crystal	case	functional	remark	result
bare W(110)	ordered monolayer of the thiol C6H5F9S (R-SH → RS* + ½ H2, R = 1H,1H,2H,2H-perfluorohexyl), 3.54 molecules per nm², 1 per cell	r2SCAN+rVV10 on rev-vdW-DF2 geometries	not checked against measurements	reaction energy per molecule (from the uncoated surface and the gas, negative if favourable) -3.05 eV; work function of the uncoated surface 5.02 eV
Lu–Pt pair (neutral atoms, isolated)	spin-polarized (unrestricted), lowest state found	scalar-relativistic r2SCAN	-	expectation value of S² (1 Å apart) 0.77; expectation value of S² (1.1 Å apart) 0.76; expectation value of S² (1.2 Å apart) 0.76; expectation value of S² (1.3 Å apart) 0.75; expectation value of S² (1.4 Å apart) 0.75; expectation value of S² (1.5 Å apart) 0.75
the aqueous cleavage of the In-O bond of InF2(H2O)-OIn(OH)2(H2O) (a cluster model of In2O3) by water	3 further explicit waters, in pure water, hydrolysis	LC-ωPBE-D3(BJ)/SMD//B3LYP-D4	this method missed its lab check; the metal has fewer neighbors than in many solids, so may react far more easily than its film; the metal may hold too few waters; ωB97M-V's barriers on metals are below measured ones; forms with a further bridge, which can be much lower, were left out	Gibbs energy barrier at 25 °C (largest rise from the reactants or any minimum reached first) 48.4 kJ/mol; log10 of the Eyring rate per bond in s⁻¹ (25 °C, in pure water) 4.3
the transition state of the gas-phase protolysis NbI5 + HCl → NbClI4 + HI	singlet path	ωB97X-D3(BJ)	-	H-I distance (forming bond) 1.80 Å; H-I Mayer bond order (forming bond) 0.56
silicon (100)-(2×1) surface with one NH2 group and one hydrogen atom per dimer and the groups lined up on one side of the row	band of the symmetric C-H stretch of CH3 bonded to Si (3 modes per cell) at the reacting site after the step N-H* + SiMe3(NMe2) → N-SiMe3* + HNMe2, cell area 1.2 nm²	r2SCAN+rVV10	not checked against measurements; this method's intensities are noisy on Si and Ge, and weak ones by twofold or more; the product may have lower forms	infrared intensity (per cell, field normal to the surface) 1.0 km/mol
bare, unpassivated (0001) surface of the α polymorph of Al2O3	surface Al atom (bonded to 3 O, and to Cl of the adsorbate; 0.3 Å above the adsorbate-free surface's top heavy atom; one of 3 alike) beside reacted SnCl4 (split into Cl3Sn (on Al and O) and Cl (on Al)), 0.73 nm⁻² coverage	r2SCAN on r2SCAN+rVV10 geometries	other products may be lower	Bader charge of Al (ground state) 2.46 e; Bader charge of Al (with the core hole, counting its charge) 2.87 e
diamond-cubic Ge	vacancy, total spin moment of 1 μB in the -1 charge state and 2 μB in the -2 charge state, with a metastable structure in the -1 charge state	HSE06	the spin is unsure; less sure for a partly filled level; depends on the cell's size; such values missed their lab check	relaxation energy (charge -1, from the geometry of charge -2) 0.02 eV; Huang Rhys factor (charge -1, from the geometry of charge -2) 1.7; effective phonon energy (charge -1, along the -1/-2 configuration coordinate) 12 meV; relaxation energy (charge -2, from the geometry of charge -1) 0.02 eV; Huang Rhys factor (charge -2, from the geometry of charge -1) 1.8; effective phonon energy (charge -2, along the -1/-2 configuration coordinate) 12 meV
the gas-phase abstraction Ru(chd)(CO)3 + Cl → Ru(cyclo[CH2CHCHCHCHCH])(CO)3 + HCl	chd: 1,3-cyclohexadiene	ωB97X-D3(BJ)	-	Hirshfeld charge on the Ru in the first product 0.27 e; Cl-H distance (new bond in the second product) 1.28 Å; Cl-H Mayer bond order (new bond in the second product) 0.99; Hirshfeld charge on the Cl in the second product -0.13 e